formula; symmetry; case; functional; result
rutile stannic oxide; P4₂/mnm, no. 136; +1.5% biaxial strain in (100), no Poisson relaxation; rigid-ion Morse (force field); "strain energy 7.993 meV per atom; average in-plane normal stress (+ tensile, − compressive) 6.895 GPa"
Mg3Zn3S2Te3Se; Cm; -1% uniaxial strain along [010]; PET-OMat-S (machine-learned potential); "strain energy 0.501 meV per atom; longitudinal stress in uniaxial tension (+) or compression (−) -0.582 GPa"
orthorhombic barium titanium oxide (BaTiO₃); Amm2, no. 38; +3.38% shear deformation between [100] and [001]; PET-OMat-S+D3(BJ) (machine-learned potential); "strain energy 4.106 meV per atom; shear stress τ 3.294 GPa"
monoclinic GaAl₃N₃P; Cm, no. 8; (010)-plane biaxial strain: +3%; HISS; "strain energy 23.36 meV per atom; average in-plane normal stress (+ tensile, − compressive) 9.558 GPa"
tetragonal HfPdNi₂Ge₂; P4mm, no. 99; (001)-plane biaxial strain: +1%; PET-OMat-S (machine-learned potential); "strain energy 1.247 meV per atom; average in-plane normal stress (+ tensile, − compressive) 1.409 GPa"
Cu3AsS4; P-43m; +2% biaxial strain in the (111) plane; DFT-HSE06; "strain energy 6.575 meV per atom; average in-plane normal stress (+ tensile, − compressive) 2.770 GPa"
normal spinel magnesium aluminum oxide; -; under uniaxial strain of +2% in the [110] direction; DFT-r2SCAN; "strain energy 3.207 meV per atom; longitudinal stress in uniaxial tension (+) or compression (−) 5.382 GPa"
monoclinic RbKCaSnO₄; P2/m, no. 10; (001)-plane biaxial strain: -1.5%; DFT-r2SCAN; "strain energy 4.664 meV per atom; average in-plane normal stress (+ tensile, − compressive) -3.331 GPa"
cubic LiZrRhSn; F-43m, no. 216; -2.25% biaxial strain in (001), no Poisson relaxation; DFT-PBEsol; "strain energy 17.42 meV per atom; average in-plane normal stress (+ tensile, − compressive) -7.809 GPa"
KLuSe2; P-3m1; +1% biaxial strain in the (10-10) plane; DFT-PBEsol; "strain energy 1.422 meV per atom; average in-plane normal stress (+ tensile, − compressive) 0.819 GPa"
tetragonal yttrium orthovanadate (YVO₄); I4₁/amd, no. 141; under uniaxial strain of +1.5% in the [001] direction; DFT-PBEsol; "strain energy 2.226 meV per atom; longitudinal stress in uniaxial tension (+) or compression (−) 3.727 GPa"
CdSiP2; I-42d; +1.5% uniaxial strain along [100]; PET-OMAD-S (machine-learned potential); "strain energy 1.136 meV per atom; longitudinal stress in uniaxial tension (+) or compression (−) 1.101 GPa"
HgCN2; P21/c; -3% biaxial strain in the (010) plane; r2SCAN+rVV10; "strain energy 6.630 meV per atom; average in-plane normal stress (+ tensile, − compressive) -2.485 GPa"
hexagonal ordered Sn₀.₅Ge₀.₅; P-6m2, no. 187; under uniaxial strain of -1% in the [0001] direction; GFN1-xTB (tight binding); "strain energy 0.701 meV per atom; longitudinal stress in uniaxial tension (+) or compression (−) -0.880 GPa"
tetragonal ZrTi₂AgN; P4/mmm, no. 123; under uniaxial strain of +2% in the [110] direction; PET-OMAD-S (machine-learned potential); "strain energy 3.840 meV per atom; longitudinal stress in uniaxial tension (+) or compression (−) 4.154 GPa"
monoclinic Sr₂SiF₈; C2/m, no. 12; under uniaxial strain of +1% in the [001] direction; TM; "strain energy 0.276 meV per atom; longitudinal stress in uniaxial tension (+) or compression (−) 1.147 GPa"
tetragonal ordered ZnSe₀.₅Te₀.₅; P-4m2, no. 115; under uniaxial strain of +1.5% in the [001] direction; Stillinger-Weber (force field); "strain energy 1.138 meV per atom; longitudinal stress in uniaxial tension (+) or compression (−) 0.951 GPa"
tetragonal AlBP₂; P-4m2, no. 115; (001)-plane biaxial strain: +0.5%; DFT-r2SCAN; "strain energy 0.523 meV per atom; average in-plane normal stress (+ tensile, − compressive) 1.099 GPa"
orthorhombic ordered InTe₀.₅S₀.₅; Pmn2₁, no. 31; under uniaxial strain of -1% in the [001] direction; PET-OMat-S (machine-learned potential); "strain energy 0.566 meV per atom; longitudinal stress in uniaxial tension (+) or compression (−) -0.542 GPa"
orthorhombic Li₂GeSe₃; Imm2, no. 44; (001)-plane biaxial strain: +1%; rSCAN; "strain energy 0.649 meV per atom; average in-plane normal stress (+ tensile, − compressive) 0.471 GPa"
alpha-SnS; Pnma; -2.4% biaxial strain in the (010) plane; DFT-r2SCAN; "strain energy 3.851 meV per atom; average in-plane normal stress (+ tensile, − compressive) -1.060 GPa"
8H-silicon carbide; P6₃mc, no. 186; uniaxially strained by +3% along [0001], zero transverse strain; GFN1-xTB (tight binding); "strain energy 13.53 meV per atom; longitudinal stress in uniaxial tension (+) or compression (−) 12.50 GPa"
wurtzite indium(III) phosphide; -; +4.5% shear deformation between [11-20] and [0001]; DFT-PBEsol; "strain energy 4.252 meV per atom; shear stress τ 1.197 GPa"
orthorhombic LaCeIr₂Ga₆; Amm2, no. 38; +2% biaxial strain in (001), no Poisson relaxation; MACE-MPA-0 (machine-learned potential); "strain energy 6.999 meV per atom; average in-plane normal stress (+ tensile, − compressive) 2.668 GPa"